{"compound": "V4Hf3N7", "space_group": "C2/m", "method": "hybrid DFT (HSE06)", "energy of formation [eV/atom]": -1.39}
{"compound": "PdFe3", "space_group": "P2/m", "method": "DFT-PBEsol", "energy of formation [eV/atom]": 0.08}
{"compound": "Sr3Bi2", "space_group": "R-3c", "method": "DFT-PBEsol", "energy of formation [eV/atom]": -0.83}
{"compound": "ordered Ga0.5Al0.5P0.5Sb0.5", "space_group": "P2/m", "method": "DFT (r2SCAN)", "energy of formation [eV/atom]": -0.12}
{"compound": "PdZn2PtLa4", "space_group": "Pmm2", "method": "AM05", "remark": "doubtful: it includes the strain energy of another functional's geometry", "energy of formation [eV/atom]": -0.56}
{"compound": "Pb7Sc3", "space_group": "Cmmm", "method": "hybrid DFT (HSE06)", "energy of formation [eV/atom]": -0.24}
{"compound": "MgTlSbBr6", "space_group": "P-31c", "method": "DFT (r2SCAN)", "energy of formation [eV/atom]": -1.21}
{"compound": "CaY2GaO", "space_group": "P4/mmm", "method": "hybrid DFT (HSE06)", "remark": "doubtful: it includes the strain energy of another functional's geometry", "energy of formation [eV/atom]": -1.46}
{"compound": "CdMnOS", "space_group": "P4/nmm", "method": "DFT (r2SCAN)", "remark": "not the ground state", "energy of formation [eV/atom]": -1.22}
{"compound": "FrCsMnF5", "space_group": "Pmmm", "method": "DFT (r2SCAN)", "energy of formation [eV/atom]": -3.02}
{"compound": "HgSrF4", "space_group": "Cmcm", "method": "WC", "remark": "doubtful: it includes the strain energy of another functional's geometry", "energy of formation [eV/atom]": -2.67}
{"compound": "HfSc2MgO", "space_group": "P4/mmm", "method": "DFT (LDA)", "remark": "doubtful: it includes the strain energy of another functional's geometry", "energy of formation [eV/atom]": -1.32}
{"compound": "InHg2AgSe2S2", "space_group": "Cm", "method": "DFT-PBEsol", "energy of formation [eV/atom]": -0.29}
{"compound": "Nb4B2PtSe", "space_group": "P-6m2", "method": "DFT-PBEsol", "energy of formation [eV/atom]": -0.62}
{"compound": "NiTaB2", "space_group": "Pnma", "method": "DFT-PBE", "energy of formation [eV/atom]": -0.64}
{"compound": "PtRh6Mg", "space_group": "C2/m", "method": "OFR2", "remark": "doubtful: it includes the strain energy of another functional's geometry", "energy of formation [eV/atom]": -0.11}
{"compound": "MgNbCu4", "space_group": "F-43m", "method": "MS0", "energy of formation [eV/atom]": 0.04}
{"compound": "Ga3Rh2Ru", "space_group": "P4/mmm", "method": "AM05", "remark": "doubtful: it includes the strain energy of another functional's geometry", "energy of formation [eV/atom]": -0.62}
{"compound": "MgMn7S4Se4", "space_group": "P3m1", "method": "DFT-PBEsol", "remark": "not the ground state", "energy of formation [eV/atom]": -0.42}
{"compound": "TaSn2ScO6", "space_group": "Fm-3m", "method": "DFT (LDA)", "energy of formation [eV/atom]": -2.56}
{"compound": "NiAu4", "space_group": "I4/mmm", "method": "PET-OMat-S (machine-learned potential)", "energy of formation [eV/atom]": 0.02}
{"compound": "K2GeCl6", "space_group": "I4/m", "method": "PBEsol+D3", "remark": "doubtful", "energy of formation [eV/atom]": -1.70}
{"compound": "W2RuAg", "space_group": "P4/mmm", "method": "DFT (r2SCAN)", "energy of formation [eV/atom]": 0.47}
{"compound": "LaAlCl6", "space_group": "C2", "method": "PET-OMAD-S+D3(BJ) (machine-learned potential)", "energy of formation [eV/atom]": -1.85}